DFT results

With rev-vdW-DF2, we obtain for AlCp adsorbed on Al-terminated D023-ZrAl3(110) a shortest interfacial Al–Zr bond, adsorbate Al to surface Zr of 2.71 angstrom, a minimum Al(ads)-Al(surf) bond distance of 3.01 angstrom, a longest Al-C bond length in the adsorbate of 2.29 angstrom and a longest intra-adsorbate C-C bond length of 1.43 angstrom.